First-principles data

formula	space group	case	functional	remark	electron affinity (EA) [eV]	experiment
ZnO	P42/mnm	(100) surface, 5.5 Å film	WC	-	3.55	ZnO (P63mc): electron affinity = 4.17 eV
C5 Si3	Cm	freestanding sheet, 1 layer thick	LDA	doubtful	4.46	-